Computed values

formula  case  functional  remark  result
SiOₓ glass (x = 1.5, simulated as Si₄₄O₆₆)  reaction Si-O + NH3 → Si-NH2 + H-O of one molecule with one Si-O bond, single site selected for low ETS, d(Si–O) = 1.63 Å, θ(Si–O–Si) = 157°, attacked Si bonded to 3 O + 1 Si, leaving O to 2 Si  transition-state theory on r2SCAN+rVV10  not checked against measurements; the glass is a bond-switching model; the highest of 2 saddles; a higher saddle may lie on the way; no tunnelling or back reaction  lg A at 25 °C (prefactor A in s⁻¹, incl. ZPVE contribution) 11.9; log10 rate coefficient (s⁻¹, molecule already at the bond, 400 °C) 2.4; common logarithm of the rate per bond in s⁻¹ at sorption equilibrium with 1 bar of gas at 400 °C -2.4; lg A at 400 °C (prefactor A in s⁻¹, incl. ZPVE contribution) 11.7; log10 rate coefficient (s⁻¹, molecule already at the bond, 900 °C) 6.3; common logarithm of the rate per bond in s⁻¹ at sorption equilibrium with 1 bar of gas at 900 °C 0.7
nitrided SiO2 on 4H-SiC(11-20)  Si atom (bonded to 4 C at 1.88 to 1.91 Å; 4.2 Å from the defect's centre; 5.3 Å into the 4H-SiC from the interface) at interstitial H (charge +1; 1.9 Å into the 4H-SiC from the interface) in a stack  HSE06  one small model of the interface  ground-state intrinsic atomic orbital charge q_IAO of Si 1.07 e
H interstitial near the Al₂O₃/Al₀.₂₅Ga₀.₇₅N(0001) interface  5.1 Å deep in amorphous Al₂O₃, from the Ga-face Al₀.₂₅Ga₀.₇₅N(0001) interface (no. 1), bonded to 1 O (charge +1) or 2 Al (charge -1), EF at the Al₀.₂₅Ga₀.₇₅N valence-band edge, referred to H₂ molecules  r2SCAN  one site in one model; the H stays a proton, with its electrons on the stack's own atoms; not checked against measurements  formation energy for a defect charge of 0 2.19 eV
polar Pca2₁ ZrO₂ containing Y on 12.5% of cation sites together with compensating O-site vacancies on 3.12% of O sites  film constrained in plane to the (001) net of the polar phase, biaxially strained by -2%, own lowest-energy orientation, alloy modeled by one Zr₂₈Y₄O₆₂ SQS  HSE06 on r2SCAN+rVV10 geometries  not checked against measurements; a more distorted form of the stress-free polar phase is lower  ΔE_HOMO relative to the polar Pca2_1 film, aligned at the anions -0.10 eV; CBM relative to the polar Pca21 film's CBM, anion-aligned -0.15 eV